B4 Al$_{0.67}$Sc$_{0.33}$N with 2.08% cation deficiency and 2.08% nitrogen deficiency in the form of charge-compensating vacancies, stress-free, one quasi-random Al31Sc16N47 cell, single domain by r2SCAN => d33 24.5 pm/V, d31 -8.4 pm/V, d15 -2.1 pm/V, d$_{33,f}$ with in-plane substrate clamping, along c 13.49 pm/V
polar orthorhombic (Pca21) Hf0.5Zr0.5O2 with C on 12.5% of the cation sites, stress-free, one quasi-random Hf14Zr14C4O64 cell, single domain, axis 1 the long one and 3 along the polarization as counted from fluorite by r2SCAN+rVV10 (remark: not checked against measurements; uncertain, as one strain is very soft; functionals disagree widely) => d33 -0.5 pm/V
wurtzite AlN with Ge on 18.8% of the cation sites and compensating vacancies on 6.25% of the cation sites, stress-free, one quasi-random Al36Ge9N48 cell, single domain by r2SCAN (remark: the same calculation in r2SCAN+rVV10 missed its lab check) => d33 5.4 pm/V, d31 -2.3 pm/V, d15 -2.7 pm/V, d$_{33,f}$ with in-plane substrate clamping, along c 4.15 pm/V
wurtzite GaN alloyed with Zn and Si at 12.5% and 12.5% of the cation sites, respectively, stress-free, one quasi-random Ga36Zn6Si6N48 cell, single domain by HSE06 (remark: the same calculation in r2SCAN+rVV10 missed its lab check) => d33 2.5 pm/V, d31 -1.3 pm/V, d15 -2.9 pm/V, d$_{33,f}$ with in-plane substrate clamping, along c 1.80 pm/V
Hf$_{0.5}$Zr$_{0.5}$O$_2$ (polar orthorhombic, Pca2_1) co-doped with La on 3.12% and Y on 3.12% of cation sites, with charge-compensating vacancies on 1.56% of the O sublattice, stress-free, one quasi-random Hf15Zr15LaYO63 cell, single domain, axis 1 the long one and 3 along the polarization as counted from fluorite by HSE06 (remark: not checked against measurements) => d33 -1.8 pm/V, d31 -3.4 pm/V, d32 -2.5 pm/V, d15 -3.7 pm/V, d24 6.1 pm/V, d$_{33,f}$ with in-plane substrate clamping, along c -3.56 pm/V
Pca2₁ Hf$_{0.5}$Zr$_{0.5}$O$_2$ with 9.38% Si on the cation sites, stress-free, one quasi-random Zr15Hf14Si3O64 cell, single domain, axis 1 the long one and 3 along the polarization as counted from fluorite by LDA (remark: not checked against measurements; uncertain, as one strain is very soft; functionals disagree widely) => d33 -3.4 pm/V
calcium-doped HfO$_2$ in the polar Pca2_1 phase, Ca on 9.38% of cation sites with compensating V_O on 4.69% of O sites, stress-free, one quasi-random Hf29Ca3O61 cell, single domain, axis 1 the long one and 3 along the polarization as counted from fluorite by HSE06 (remark: not checked against measurements; the polar phase is strongly distorted; a more distorted form of the stress-free polar phase is lower) => d33 0.9 pm/V, d31 5.6 pm/V, d32 -6.2 pm/V, d15 6.1 pm/V, d24 8.4 pm/V, d$_{33,f}$ with in-plane substrate clamping, along c 0.10 pm/V
polar orthorhombic (Pca21) ZrO2 with Y on 6.25% of the cation sites, Ga on 6.25% of the cation sites and compensating vacancies on 3.12% of the O sites, stress-free, one quasi-random Zr28Y2Ga2O62 cell, single domain, axis 1 the long one and 3 along the polarization as counted from fluorite by r2SCAN (remark: not checked against measurements; the polar phase is strongly distorted; functionals disagree widely) => d33 -4.4 pm/V, d$_{33,f}$ with in-plane substrate clamping, along c -5.01 pm/V
Zr-doped polar orthorhombic (Pca2_1) HfO$_2$ with Zr on 25% of cation sites, the dopants filling adjacent cation planes normal to the polar phase's c axis in turn, stress-free, Hf24Zr8O64 cell, single domain, axis 1 the long one and 3 along the polarization as counted from fluorite by LDA (remark: not checked against measurements) => d33 -2.7 pm/V, d31 -1.2 pm/V, d32 -2.0 pm/V, d15 -1.7 pm/V, d24 7.8 pm/V, d$_{33,f}$ with in-plane substrate clamping, along c -3.87 pm/V
wurtzite Al$_{0.75}$Sc$_{0.25}$N alloyed with Ca and Ti at 8.33% and 8.33% of the cation sites, respectively, stress-free, one quasi-random Al28Sc12Ti4Ca4N48 cell, single domain by r2SCAN (remark: the same calculation in r2SCAN+rVV10 missed its lab check) => d33 20.1 pm/V, d31 -7.4 pm/V, d15 -2.6 pm/V, d$_{33,f}$ with in-plane substrate clamping, along c 11.20 pm/V
wurtzite Al$_{0.75}$Sc$_{0.25}$N:Hf with 6.25% cation-site substitution and 2.08% of cation sites vacant for charge compensation, stress-free, one quasi-random Al32Sc12Hf3N48 cell, single domain by HSE06 (remark: the same calculation in r2SCAN+rVV10 missed its lab check) => d33 21.8 pm/V, d31 -7.5 pm/V, d15 -1.9 pm/V, d$_{33,f}$ with in-plane substrate clamping, along c 12.90 pm/V
wurtzite Al$_{0.75}$Sc$_{0.25}$N doped with Ca on 6.25% of cation sites and charge-compensated by vacancies on 2.08% of the N sites, stress-free, one quasi-random Al33Sc12Ca3N47 cell, single domain by r2SCAN+rVV10 (remark: this method missed its lab check) => d33 20.0 pm/V, d31 -7.0 pm/V, d15 -3.4 pm/V, d$_{33,f}$ with in-plane substrate clamping, along c 12.36 pm/V
wurtzite-structure GaN with 6.25% anion-site occupancy by oxygen and 2.08% charge-compensating metal-site vacancies, stress-free, Ga47N45O3 cell, single domain by PBEsol (remark: the same calculation in r2SCAN+rVV10 missed its lab check) => d33 2.8 pm/V, d31 -1.6 pm/V, d15 -3.5 pm/V, d$_{33,f}$ with in-plane substrate clamping, along c 2.00 pm/V
wurtzite-phase Zn$_{0.67}$Mg$_{0.33}$O in which sulfur occupies 4.17% of the anion positions, stress-free, one quasi-random Zn32Mg16O46S2 cell, single domain by r2SCAN (remark: the same calculation in r2SCAN+rVV10 missed its lab check) => d33 14.1 pm/V, d31 -6.5 pm/V, d15 -10.3 pm/V, d$_{33,f}$ with in-plane substrate clamping, along c 7.27 pm/V
ZrO$_2$ (polar orthorhombic, Pca2_1) co-doped with Y on 6.25% and Gd on 6.25% of cation sites, with charge-compensating vacancies on 3.12% of the O sublattice, stress-free, one quasi-random Zr28Y2Gd2O62 cell, single domain, axis 1 the long one and 3 along the polarization as counted from fluorite by PBEsol (remark: not checked against measurements; a more distorted form of the stress-free polar phase is lower) => d33 -2.0 pm/V, d31 1.6 pm/V, d32 -3.0 pm/V, d15 0.5 pm/V, d24 12.8 pm/V, d$_{33,f}$ with in-plane substrate clamping, along c -2.59 pm/V
wurtzite ZnS with Cd on 25% of the cation sites, stress-free, one quasi-random Zn36Cd12S48 cell, single domain by r2SCAN (remark: not checked against measurements) => d33 3.3 pm/V, d31 -2.0 pm/V, d15 -5.5 pm/V, d$_{33,f}$ with in-plane substrate clamping, along c 1.95 pm/V